* Ta2ReP (I-42m), (110) surface: r2SCAN+rVV10 surface formation energy 1.51 J/m^2
* (101) NbW<sub>2</sub>B surface (Cmcm, #63): DFT (PBEsol) surface formation energy 3.49 J/m^2
* Ni2CuZn2Si (P4/mmm), (111) surface, no spin: DFT (PBEsol) surface formation energy 1.59 J/m^2
* Zr2As (P4/nmm), (100) surface: r2SCAN+rVV10 surface formation energy 1.73 J/m^2